{"compound": "SrIn(PO4)2", "space_group": "C2/m", "method": "DFT (r2SCAN)", "elastic stiffness C44 [GPa]": 44.0, "elastic stiffness C55 [GPa]": 35.9, "elastic stiffness C66 [GPa]": 22.8, "elastic stiffness C15 [GPa]": -19.6, "elastic stiffness C25 [GPa]": -13.4, "elastic stiffness C35 [GPa]": -6.2}
{"compound": "LaZrSb2", "space_group": "R-3m", "method": "r2SCAN+rVV10", "rigidity modulus [GPa]": 40.0, "Young modulus [GPa]": 102, "Poisson's coefficient ν": 0.28, "crystal density [g cm⁻³]": 6.76, "K [GPa]": 76.7, "universal anisotropic index": 2.5}
{"compound": "monoclinic Bi₂WTi₈", "space_group": "C2/m", "method": "DFT (r2SCAN)", "Ti 3d orbital occupancy per atom": 3.0, "band center ε_3d − E_F of occupied Ti states [eV]": -1.38, "W 5d orbital occupancy per atom": 5.2, "band center ε_5d − E_F of occupied W states [eV]": -2.12, "Bi 6s orbital occupancy per atom": 1.6, "band center ε_6s − E_F of occupied Bi states [eV]": -12.02}
{"compound": "C12H12BF2N3O", "space_group": "P-1", "method": "r2SCAN+rVV10", "B_0 [GPa]": 14}